DFT results

a-Al2O3 with a surface OH coverage of 7.2 per nm², reaction C3H7O* + H* → iPrOH at a full inhibitor layer of isopropanol (bound by iPrOH + OH* → C3H7O* + H2O; 3.6 per nm²), 1.11 nm² cell; r2SCAN+rVV10 (remark: one patch of a glass that a learned potential made; the slab has a lower form); d_TS(H–O) of the bond formed in the reaction 1.26 Å; O–H separation at the saddle point for the bond that breaks 1.21 Å; O–Al separation at the saddle point for the bond that breaks 1.83 Å; lower limit on the imaginary-mode wavenumber at the TS 904 cm⁻¹; ZPE correction to the barrier -0.07 eV
amorphous WO3 with an OH density of 4.1 nm⁻², as a model of native W oxide, reaction Ru(cymene)(chd) → C16H21Ru* + H* (by C-H scission; Ru(cymene)(chd) = (1,3-cyclohexadiene)(p-cymene)ruthenium), 1.46 nm² cell; r2SCAN+rVV10 (remark: one patch of a glass that a learned potential made); d_TS(H–O) of the bond formed in the reaction 1.29 Å; d_TS(C–W) of the bond formed in the reaction 2.18 Å; C–H separation at the saddle point for the bond that breaks 1.61 Å; lower limit on the imaginary-mode wavenumber at the TS 1262 cm⁻¹
amorphous Ta2O5 with 4.7 OH per nm², reaction C2H3O2* + H2O → AcOH + OH* at a full inhibitor layer of acetic acid (bound by AcOH + OH* → C2H3O2* + H2O; 3.9 per nm²), 1.27 nm² cell; r2SCAN+rVV10 (remark: one patch of a glass that a learned potential made; the reference surface relaxed to a lower form; the slab has a lower form); d_TS(H–O) of the bond formed in the reaction 1.15 Å; d_TS(O–Ta) of the bond formed in the reaction 2.00 Å; O–H separation at the saddle point for the bond that breaks 1.26 Å; C–Ta separation at the saddle point for the bond that breaks 3.17 Å; O-Ta interatomic distance at the TS geometry (shorter of two bonds broken in the reaction) 2.19 Å; oxygen–tantalum distance in the transition state for the longer of the two such bonds broken in the reaction 3.47 Å
methylated amorphous SiO2 (a model of SiOCH), with 2.8 Si-CH3 and 1.4 OH per nm², reaction PhSH → SPh* + H* (by S-H scission, opening one of the surface's Si-O bonds; PhSH = benzenethiol), 1.45 nm² cell; r2SCAN+rVV10 (remark: one patch of a glass that a learned potential made; the saddle may be that of another motion; the slab may have a lower form); d_TS(H–O) of the bond formed in the reaction 0.97 Å; d_TS(S–Si) of the bond formed in the reaction 2.26 Å; S–H separation at the saddle point for the bond that breaks 2.74 Å; O–Si separation at the saddle point for the bond that breaks 1.88 Å; lower limit on the imaginary-mode wavenumber at the TS 54 cm⁻¹
(0001) face of beta-Si3N4 carrying 6.0 silicon-hydrogen bonds and 6.0 NH groups per square nanometre, reaction N-H* + RuO4 → N-RuO3(OH)*, 1.50 nm² cell; r2SCAN+rVV10; d_TS(H–O) of the bond formed in the reaction 0.98 Å; d_TS(Ru–N) of the bond formed in the reaction 2.73 Å; N–H separation at the saddle point for the bond that breaks 2.03 Å; lower limit on the imaginary-mode wavenumber at the TS 30 cm⁻¹
m-HfO2(-111) surface with mixed hydroxylation, 2.3 bridging and 2.3 terminal OH per nm², reaction O-H* + Hf(OtBu)4 → O-Hf(OtBu)3* + tBuOH (first ligand exchange), 1.31 nm² cell; r2SCAN+rVV10 (remark: crowded by its periodic images); transition-state interatomic distance of the H–O bond made in the reaction 1.23 Å; transition-state interatomic distance of the Hf–O bond made in the reaction 2.29 Å; transition-state interatomic distance of the O–H bond broken in the reaction 1.22 Å; transition-state interatomic distance of the Hf–O bond broken in the reaction 2.12 Å; lower bound on ν‡ (imaginary mode, absolute value) 911 cm⁻¹
hydroxylated monoclinic ZrO2(-111), with 4.5 bridging OH per nm², reaction C2H3O2* + H2O → AcOH + OH* at a full inhibitor layer of acetic acid (bound by AcOH + OH* → C2H3O2* + H2O; 4.5 per nm²), 1.33 nm² cell; r2SCAN+rVV10 (remark: the saddle may be that of another motion); d_TS(H–O) of the bond formed in the reaction 0.98 Å; d_TS(O–Zr) of the bond formed in the reaction 2.05 Å; O–H separation at the saddle point for the bond that breaks 2.82 Å; O-Zr interatomic distance at the TS geometry (shorter of two bonds broken in the reaction) 2.38 Å; oxygen–zirconium distance in the transition state for the longer of the two such bonds broken in the reaction 4.56 Å; lower limit on the imaginary-mode wavenumber at the TS 104 cm⁻¹
Ru (0001), bare, reaction C2H3O2* + H2O → AcOH + OH* at a full inhibitor layer of acetic acid (bound by AcOH → C2H3O2* + ½ H2; 7.6 per nm²), 1.57 nm² cell; r2SCAN+rVV10; d_TS(H–O) of the bond formed in the reaction 1.31 Å; O–H separation at the saddle point for the bond that breaks 1.11 Å; O-Ru interatomic distance at the TS geometry (shorter of two bonds broken in the reaction) 2.07 Å; oxygen–ruthenium distance in the transition state for the longer of the two such bonds broken in the reaction 3.50 Å; lower limit on the imaginary-mode wavenumber at the TS 191 cm⁻¹; zero-point energy difference between the transition state and the separated reactants 0.02 eV